Compound; Space group; System; Functional; Remark; Result
rhombohedral Ti2PtNiSi2; R3m; neutral V_Ti (10-fold site), 24-atom cell, chemical potentials of the pure elements; DFT-HSE06; doubtful: it includes the strain energy of another functional's geometry; defect formation energy 5.2 eV
monoclinic La2Rh2In3; C2/m; (100) face, thickness t = 4.7 Å; DFT-HSE06; -; E_vac − EF 2.5 eV
tetragonal Ti5In2Bi; I4/mmm; (100) face, thickness t = 6.3 Å; r2SCAN+rVV10; -; theoretical bandgap energy 0.0 eV
orthorhombic TaNbAu; Ima2; -; DFT-PBEsol; -; ΔEf 0.1 eV per atom
tetragonal Pd5SnSi; P4/mmm; -; DFT-HSE06; -; density of electronic states g(E) within roughly 0.4 eV on either side of the Fermi level 0.159 states/eV per atom
tetragonal CrSi; P4/nmm; (110) face, thickness t = 10.6 Å; HISS; doubtful: it includes the strain energy of another functional's geometry; γ_surf 2.3 J/m²
Pd6AuSn12; R-3; neutral Pd vacancy, 38-atom cell; DFT-HSE06; -; density of electronic states g(E) within roughly 0.4 eV on either side of the Fermi level 0.407 states/eV per atom
orthorhombic Mg2Ag3In; Cmmm; Ga_In, 16.7% Ga doping; DFT-r2SCAN; -; "unit-cell edge length a 4.672 angstrom; lattice constant b 14.03 angstrom; cell parameter along the c axis 6.719 angstrom; ⟨dNN⟩ (dopant site, 14-fold coordination) 3.053 angstrom; relative change in volume per atom -0.984 %"